Calculated properties

Formula & Space group & Functional & Static dielectric constant ε0 \\
\hline
trigonal ordered MgS0.5Te0.5 & No. 156 & DFT (LDA) & 7.8 \\
B3 BeSe & - & DFT-PBEsol & 7.7 \\